Calculated properties

[G0W0+BSE] thortveitite-type indium disilicate: real part of the complex refractive index at 589 nm with excitonic effects = 1.842
[HSE06+BSE] monoclinic Ca5B3O9F (space group Cm), +1.5% uniaxial deformation along [010]: real part of the complex refractive index at 589 nm with excitonic effects = 1.750
[G0W0+BSE] tetragonal MgZnSi2N4 (space group I-4): real part of the complex refractive index at 589 nm with excitonic effects = 2.167
[HSE06+BSE] tetragonal LiYOS (space group P4/nmm): real part of the complex refractive index at 589 nm with excitonic effects = 2.431
[HSE06+BSE] Zn4AsPN6 (space group Cm), +2% biaxial strain in the (010) plane, other dimensions held: real part of the complex refractive index at 589 nm with excitonic effects = 2.437
[HSE06+BSE] BaTa2O6 (space group P4/mmm): real part of the complex refractive index at 589 nm with excitonic effects = 2.358
[HSE06+BSE] Rb2Zn2OSe2 (space group C2/m), +2% uniaxial strain along [100]: real part of the complex refractive index at 589 nm with excitonic effects = 2.463
[HSE06+BSE] YGa3Al2N6 (space group P-4m2), on the lattice of ScGa3Al2N6: real part of the complex refractive index at 589 nm with excitonic effects = 2.455